crystal & symmetry & functional & dimensionless Fröhlich parameter α (electrons) & large electron polaron binding energy [meV] & Fröhlich coupling constant for holes & ε∞ (polaron model input) & static dielectric constant used in the polaron calculation & mean longitudinal optical phonon energy ħω_LO [meV] \\
\hline
V2O5 & Fdd2 & r²SCAN & 2.67 & 307.0 & 5.31 & 3.13 & 5.8 & 112 \\